{"compound": "Zr2TiMo3N6", "space_group": "P312", "system": "Zr_Mo^{×} (site 3 of 3), 36-atom cell", "method": "DFT-HSE06", "density of states within about 0.4 eV of the Fermi energy [states/eV per atom]": 0.257}